First-principles data

* BiVO4 in P-4m2, at 5 GPa: PBE DOS(E_F) 0.236 states/eV per atom
* ordered TiSi0.5Ge0.5 in No. 47: PBE (remark: doubtful) DOS(E_F) 0.574 states/eV per atom
* Ta2NbC3 in P-62m, at 4 GPa: PBE DOS(E_F) 0.638 states/eV per atom
* Si2CGe in No. 160, under uniaxial strain of -1.5% in the [0001] direction: r²SCAN+rVV10 DOS(E_F) 0.156 states/eV per atom, mean carrier speed at the Fermi energy 6.256 10⁵ m/s, energy difference ΔE with respect to the unstrained lattice 2.579 meV per atom, uniaxial normal stress (compression negative) -3.951 GPa
* LaYPt4Ga4 in No. 99, at 12 GPa: PBEsol (remark: doubtful) DOS(E_F) 0.565 states/eV per atom
* TiZrGe in No. 63, biaxial ε_∥ = -2.4%, (001) plane: PBEsol DOS(E_F) 1.218 states/eV per atom, energy difference ΔE with respect to the unstrained lattice 18.69 meV per atom, mean in-plane stress σ_∥ (positive = tensile) -7.128 GPa
* LiBiTe2 in No. 160, cell parameters taken from LiInTe2: PBEsol DOS(E_F) 0.130 states/eV per atom
* rock-salt GaAs in Fm-3m: PBE+D3 DOS(E_F) 0.586 states/eV per atom, mean carrier speed at the Fermi energy 9.121 10⁵ m/s, energy difference ΔE with respect to the zincblende phase 308.7 meV per atom
* Ge2ScGaTe5 in No. 156: r2SCAN DOS(E_F) 0.386 states/eV per atom
* Ni4Co4CN in No. 123: PBE DOS(E_F) 1.219 states/eV per atom, electron spin polarization in an energy window around E_F -67.71 %, largest on-site spin moment 1.974 Bohr magnetons
* SiGe in P63/mmc: PBE DOS(E_F) 0.353 states/eV per atom, mean carrier speed at the Fermi energy 11.29 10⁵ m/s
* Mo2IrCu in Pmm2, at 8 GPa: LDA DOS(E_F) 0.648 states/eV per atom, mean carrier speed at the Fermi energy 4.195 10⁵ m/s